Computed values

[HSE06] N_O in amorphous In-Ga-Zn-O (In:Ga:Zn = 1:3:2), O site with Ga–O = 1.84 Å, Zn–O = 1.88 Å and In–O = 2.22 Å before defect formation (remark: a learned potential made the glass; not checked against measurements, and a related check on crystals missed; the RPA puts such levels lower in energy; one site in one model): E_CBM - E(+/-) = 1.56 eV
[rev-vdW-DF2] Ni6 cluster adsorbed on monolayer WS2, most stable structure located, not reacted with the substrate (remark: the same calculation in r2SCAN+rVV10 missed its lab check): cluster binding energy per atom vs. separated adatoms on the surface (positive = bound) = 0.15 eV, adatom detachment energy (one atom, final state an isolated adatom) = 0.16 eV, energy per atom relative to the bulk metal = 1.56 eV, E_4 + E_2 − EN (adsorbed clusters, N the total number of atoms) = 0.32 eV, E_3 + E_3 − EN (adsorbed clusters, N the total number of atoms) = 0.26 eV